DFT results

Al2CuMg in Cmcm, No. 63 by r2SCAN → integrated solar absorptance A_sol of an optically flat surface 31 %, plasmonic figure of merit −ε′/ε″ at 250 nm 1.97, optical reflectance for 250 nm light 74 %, visible light transmittance of a film 10 nm thick 13 %, polarised reflectance contrast ΔR at 250 nm 6 points, second-highest principal plasma energy divided by the highest 0.98
AcNaS2 in P3m1, No. 156 by r2SCAN → electronic dielectric constant 4.39, wavenumber of the softest optical phonon 13 cm^-1, highest optical phonon frequency for q → 0 including the nonanalytic term 281 cm^-1, frequency ω for in-phase motion of sodium and its periodic copies 125 cm^-1